Calculated properties

Compound & Case & Functional & Remark & Quadrupole coupling C_Q of ¹⁷O [MHz] & Field-gradient asymmetry η \\
\hline
a-InGaZnO₄ & O atom (neighbours Ga at 1.90 Å (which has 4 O), In at 2.13 Å (5 O), In at 2.14 Å (5 O); 2.67 Å from the defect) at an O vacancy (charge 0; the missing O was bonded to 1 In, 1 Ga and 1 Zn; nearest metals In at 1.8 Å, Zn at 1.9 Å, Ga at 2.3 Å, In at 2.9 Å and In at 3.5 Å) & DFT-r2SCAN & such values missed their lab check; a learned potential made the glass & 3.44 & 0.66 \\